Computed values

crystal  symmetry  system  functional  energy relative to the unstrained cell [meV/atom]  mean in-plane stress, positive in tension [GPa]
ZrTiO₄  Pmn2₁  -1% biaxial strain in the (001) plane  PET-MAD-S 1.6 (machine-learned potential)  1.098  -0.930